formula & system & theory & remark & adsorption energy before reaction (negative if bound) [eV] \\
\hline
low-cristobalite SiO2(101) carrying 4.9 single silanol (≡Si–OH) sites per nm² & etch step (*NH)SiF(CH3)2 + HCl(g) → *NH2 + SiClF(CH3)2(g) (HCl breaking the last Si-N back bond), A_cell = 1.63 nm² & rev-vdW-DF2//r²SCAN+rVV10 & not checked against measurements; a proton is already shared or passed in the adsorbed state & -0.59 \\
H-terminated Si(100)-(2×1) (one H per dimer atom) & etch step (*Si)2(*SiH)SiBr + Br2(g) → (*Si)2SiBr2 + *SiHBr (Br2 breaking the Si-Si dimer bond), A_cell = 1.18 nm² & rev-vdW-DF2//r²SCAN+rVV10 & not checked against measurements & -0.43 \\